(101)-oriented alpha-cristobalite SiO$_{2}$ with 4.9 Q3 Si-OH surface sites per nm², band of the antisymmetric deformation of CH3 bonded to In (4 modes per cell) at the reacting site after the step O-SiMe3* + InMe3 → O-InMe2* + SiMe4 (earlier: SiMe3(NMe2) binds at O-H and loses NMe2 as HNMe2), supercell cross-section 1.6 nm² / GGA-PBEsol (remark: not checked against measurements; another conformer than in r2SCAN+rVV10; the product may have lower forms; rough, from few k-points) / IR intensity per cell summed over both in-plane directions: 1.5 km/mol